Simulation summary

Sc₄BiSb₂Te [P2/m, monoclinic]
functional: r2SCAN+rVV10
unscreened plasma energy of free electrons: 3.39 eV
lowest plasmon: 15.86 eV
sunlight absorbed by an opaque piece: 59 %
daylight through a 10 nm film: 32 %
width of hyperbolic range: 0.00 eV
mean interband ε2 from 800 to 2500 nm: 9.4

YPtCuGa₂ [P4/nmm, tetragonal]
functional: r2SCAN
unscreened plasma energy of free electrons: 5.43 eV
least unscreened plasma energy over polarisations: 4.15 eV
lowest plasmon: 14.26 eV
plasmonic quality −ε1/ε2 at 633 nm: 0.73
sunlight absorbed by an opaque piece: 33 %
daylight through a 10 nm film: 37 %

ZnGa₅O₈ [F-43m, cubic]
functional: r2SCAN
unscreened plasma energy of free electrons: 2.99 eV
lowest plasmon: 1.90 eV
interband onset: 0.92 eV
width of clear window above plasmon: 4.08 eV
sunlight absorbed by an opaque piece: 72 %
daylight through a 10 nm film: 94 %

Dy5Au2Bi [I4/mcm]
functional: r2SCAN
unscreened plasma energy of free electrons: 2.27 eV
least unscreened plasma energy over polarisations: 2.09 eV
lowest plasmon: 13.41 eV
plasmonic quality −ε1/ε2 at 633 nm: 0.18
sunlight absorbed by an opaque piece: 47 %
daylight through a 10 nm film: 39 %

YNi₃Zn₂ [Cmmm, orthorhombic]
functional: r2SCAN
unscreened plasma energy of free electrons: 4.45 eV
least unscreened plasma energy over polarisations: 3.85 eV
lowest plasmon: 13.33 eV
plasmonic quality −ε1/ε2 at 633 nm: 0.37
sunlight absorbed by an opaque piece: 35 %
daylight through a 10 nm film: 27 %

Th₂In [I4/mcm, tetragonal]
functional: r2SCAN
unscreened plasma energy of free electrons: 3.56 eV
least unscreened plasma energy over polarisations: 3.17 eV
lowest plasmon: 13.10 eV
plasmonic quality −ε1/ε2 at 633 nm: 0.47
sunlight absorbed by an opaque piece: 29 %
daylight through a 10 nm film: 17 %

BaCuIn₂ [Cmcm, orthorhombic]
functional: r2SCAN
unscreened plasma energy of free electrons: 3.95 eV
least unscreened plasma energy over polarisations: 3.48 eV
lowest plasmon: 10.01 eV
plasmonic quality −ε1/ε2 at 633 nm: 0.02
sunlight absorbed by an opaque piece: 45 %
daylight through a 10 nm film: 26 %

La2CuGa [P4/mmm]
functional: r2SCAN
unscreened plasma energy of free electrons: 4.15 eV
least unscreened plasma energy over polarisations: 4.00 eV
lowest plasmon: 11.63 eV
plasmonic quality −ε1/ε2 at 633 nm: 0.18
sunlight absorbed by an opaque piece: 38 %
daylight through a 10 nm film: 22 %

Sc₂NiSi₂ [P4/mbm, tetragonal]
functional: r2SCAN
unscreened plasma energy of free electrons: 2.26 eV
least unscreened plasma energy over polarisations: 2.04 eV
lowest plasmon: 17.06 eV
sunlight absorbed by an opaque piece: 50 %
daylight through a 10 nm film: 20 %
width of hyperbolic range: 0.00 eV

Li6AuCd5 [Immm]
functional: r2SCAN
unscreened plasma energy of free electrons: 7.16 eV
least unscreened plasma energy over polarisations: 7.02 eV
lowest plasmon: 8.46 eV
plasmonic quality −ε1/ε2 at 633 nm: 1.7
sunlight absorbed by an opaque piece: 16 %
daylight through a 10 nm film: 27 %

BaCo2N2 [I4/mcm]
functional: r2SCAN
unscreened plasma energy of free electrons: 1.96 eV
lowest plasmon: 11.15 eV
sunlight absorbed by an opaque piece: 56 %
daylight through a 10 nm film: 35 %
mean interband ε2 from 800 to 2500 nm: 19

Ca2Pt2In3Sn [Cm]
functional: r2SCAN
unscreened plasma energy of free electrons: 4.59 eV
least unscreened plasma energy over polarisations: 4.14 eV
lowest plasmon: 12.24 eV
plasmonic quality −ε1/ε2 at 633 nm: 0.07
sunlight absorbed by an opaque piece: 42 %
daylight through a 10 nm film: 28 %

Sr₂PdAs₃ [Fmmm, orthorhombic]
functional: r2SCAN+rVV10
unscreened plasma energy of free electrons: 3.05 eV
least unscreened plasma energy over polarisations: 1.49 eV
lowest plasmon: 13.18 eV
sunlight absorbed by an opaque piece: 59 %
daylight through a 10 nm film: 30 %
width of hyperbolic range: 0.07 eV

HfTiCu₂Ge₄ [P4mm, tetragonal]
functional: r2SCAN
unscreened plasma energy of free electrons: 4.29 eV
least unscreened plasma energy over polarisations: 3.51 eV
lowest plasmon: 18.04 eV
sunlight absorbed by an opaque piece: 41 %
daylight through a 10 nm film: 19 %
width of hyperbolic range: 0.00 eV

LaPt₂GaAl [P4/nmm, tetragonal]
functional: r2SCAN
unscreened plasma energy of free electrons: 4.15 eV
least unscreened plasma energy over polarisations: 2.66 eV
lowest plasmon: 13.51 eV
plasmonic quality −ε1/ε2 at 633 nm: 0.38
sunlight absorbed by an opaque piece: 38 %
daylight through a 10 nm film: 38 %

HfZrIrPd [F-43m, cubic]
functional: r2SCAN
unscreened plasma energy of free electrons: 5.26 eV
lowest plasmon: 12.57 eV
plasmonic quality −ε1/ε2 at 633 nm: 0.77
sunlight absorbed by an opaque piece: 38 %
daylight through a 10 nm film: 50 %
mean interband ε2 from 800 to 2500 nm: 40

Mg₃WPd₁₂ [P4/mmm, tetragonal]
functional: r2SCAN
unscreened plasma energy of free electrons: 3.32 eV
least unscreened plasma energy over polarisations: 2.49 eV
plasmonic quality −ε1/ε2 at 633 nm: 0.37
sunlight absorbed by an opaque piece: 35 %
daylight through a 10 nm film: 21 %
width of hyperbolic range: 0.00 eV

YZn₃Si [I4mm, tetragonal]
functional: r2SCAN
unscreened plasma energy of free electrons: 4.20 eV
least unscreened plasma energy over polarisations: 2.96 eV
lowest plasmon: 14.43 eV
sunlight absorbed by an opaque piece: 44 %
daylight through a 10 nm film: 20 %
width of hyperbolic range: 0.11 eV

Hf3Ga2Al4 [C2/m]
functional: r2SCAN
unscreened plasma energy of free electrons: 2.97 eV
least unscreened plasma energy over polarisations: 2.69 eV
lowest plasmon: 16.38 eV
sunlight absorbed by an opaque piece: 43 %
daylight through a 10 nm film: 20 %
width of hyperbolic range: 0.00 eV

YPdAgAu [F-43m, cubic]
functional: r2SCAN
unscreened plasma energy of free electrons: 5.97 eV
lowest plasmon: 11.30 eV
plasmonic quality −ε1/ε2 at 633 nm: 2.8
sunlight absorbed by an opaque piece: 28 %
daylight through a 10 nm film: 62 %
mean interband ε2 from 800 to 2500 nm: 49

Rh₄Pt₃Cu [C2/m, monoclinic]
functional: r2SCAN
unscreened plasma energy of free electrons: 4.11 eV
least unscreened plasma energy over polarisations: 3.72 eV
plasmonic quality −ε1/ε2 at 633 nm: 1.1
sunlight absorbed by an opaque piece: 19 %
daylight through a 10 nm film: 14 %
width of hyperbolic range: 0.00 eV

InRh₂Te₃ [P-3m1, trigonal]
functional: r2SCAN
unscreened plasma energy of free electrons: 3.01 eV
least unscreened plasma energy over polarisations: 2.35 eV
lowest plasmon: 17.37 eV
sunlight absorbed by an opaque piece: 44 %
daylight through a 10 nm film: 24 %
width of hyperbolic range: 0.00 eV

D019 Fe3Ga [P63/mmc]
functional: r2SCAN
unscreened plasma energy of free electrons: 4.74 eV
least unscreened plasma energy over polarisations: 3.99 eV
lowest plasmon: 17.00 eV
plasmonic quality −ε1/ε2 at 633 nm: 0.14
sunlight absorbed by an opaque piece: 39 %
daylight through a 10 nm film: 20 %

RhIrSi [F-43m, cubic]
functional: r2SCAN
unscreened plasma energy of free electrons: 8.41 eV
lowest plasmon: 13.35 eV
plasmonic quality −ε1/ε2 at 633 nm: 0.89
sunlight absorbed by an opaque piece: 25 %
daylight through a 10 nm film: 35 %
mean interband ε2 from 800 to 2500 nm: 21